When Ta3Cr2Rh (space group P4/mmm) is calculated with SevenNet-l3i5 (machine-learned potential), the bulk modulus B0 is 218 GPa.